α-Si₃N₄ (space group P31c), chromium on the silicon site, Wyckoff 6c, CN = 4 (N), d_avg = 1.74 Å
functional: DD-RSH-CAM
distance from the Cr atom to its nearest neighbour, N (charge +1): 1.78 Å
displacement of the Cr atom from the lattice site (charge +1): 0.25 Å
distance from the Cr atom to its nearest neighbour, N (charge 0): 1.78 Å
displacement of the Cr atom from the lattice site (charge 0): 0.16 Å
distance from the Cr atom to its nearest neighbour, N (charge -1): 1.87 Å
displacement of the Cr atom from the lattice site (charge -1): 0.21 Å

ordered In₀.₁₂₅Al₀.₈₇₅N (space group Cm), chromium on the aluminum site, ordered alloy, Wyckoff position 4b, coordinated by 4 N at an average distance of 1.89 Å
functional: DD-RSH-CAM
distance from the Cr atom to its nearest neighbour, N (charge +1): 1.83 Å
displacement of the Cr atom from the lattice site (charge +1): 0.03 Å
distance from the Cr atom to its nearest neighbour, N (charge 0): 1.93 Å
displacement of the Cr atom from the lattice site (charge 0): 0.05 Å
distance from the Cr atom to its nearest neighbour, N (charge -1): 2.07 Å
displacement of the Cr atom from the lattice site (charge -1): 0.07 Å